Sr2Mn2O5 (space group Pbam), temp. 600 K by r2SCAN+U => frequency ω at which the normalized cumulative κL reaches 50% 80 1/cm, frequency ω at which the normalized cumulative κL reaches 90% 286 1/cm
Hg3BeTe4 (space group I-42m), at 300 K by r2SCAN+rVV10 => cubic force at classical thermal amplitudes (% of harmonic) 25, 4ph percentage of the scattering rate of heat-carrying modes 39, coherences' conductivity κC as a percentage of total lattice thermal conductivity 15